{"formula": "tetragonal Co₈AlB₃", "sg": "P422", "xc": "OFR2", "remark": "doubtful: it includes the strain energy of another functional's geometry", "mixing energy relative to Co₂B and Co₂Al in the I4/mcm structure [meV atom⁻¹]": 49.79}